Computed values

r²SCAN run on Pd2ZrBaSb2(11-20) slab (No. 164), 4.6 Å film finished: specific surface energy = 0.9 J m-2